Computed values

DFT-HSE06 predicts that In<sub>4</sub>Ga<sub>2</sub>AsP<sub>2</sub>Sb<sub>3</sub> (space group P1, no. 1) (remark: doubtful: it includes the strain energy of another functional's geometry) has an energy of mixing from In4Ga2P3Sb3 and In4Ga2As3Sb3 in the C2 structure of -0.280 meV/atom.